Computed values

formula, space group, system, functional, electron work function [eV]
(010) Sr2AgZn surface, #38, film thickness 9.1 Å, DFT (PBEsol), 3.0